Crystal, Symmetry, Functional, Result
Na2PtBr6, No. 14, r2SCAN+rVV10, number of electrons in occupied 5d states per Pt atom 8.3; VBM-referenced center of mass of the occupied Pt 5d partial DOS -3.29 eV; number of electrons in occupied 4p states per Br atom 5.4; VBM-referenced center of mass of the occupied Br 4p partial DOS -1.63 eV
Bi3AsTe3S3, No. 160, r2SCAN+rVV10, number of electrons in occupied 5s states per Te atom 1.9; VBM-referenced center of mass of the occupied Te 5s partial DOS -10.78 eV; number of electrons in occupied 5p states per Te atom 4.2; VBM-referenced center of mass of the occupied Te 5p partial DOS -2.35 eV; number of electrons in occupied 3p states per S atom 4.7; VBM-referenced center of mass of the occupied S 3p partial DOS -2.74 eV